compound, method, remark, r(Pt···F) of the scissile bond in the transition structure [Å], "imaginary frequency of the transition state (magnitude, rigid slab) [1/cm]", "q_ads(TS), net Bader charge [e]", zero-point energy contribution to the forward activation barrier [eV]
scission of PtF4* into PtF3* and F* on the (011) face of PtSi terminated by Si (axes b < a < c), rev-vdW-DF2, further bonds break past the saddle, 2.30, 73, -1.74, -0.03